Simulation summary

compound	symmetry	system	method	mean QTAIM charge q(As) of 4 atoms 2.6 Å from the centre of the defect [e]	mean QTAIM charge q(Al) of 11 atoms 4.1 Å from the centre of the defect [e]	mean QTAIM charge q(As) of 4 atoms 4.7 Å from the centre of the defect [e]
zinc-blende AlAs	F-43m	Sc_Al defect, charge state 0	r2SCAN meta-GGA	-1.91	1.99	-1.99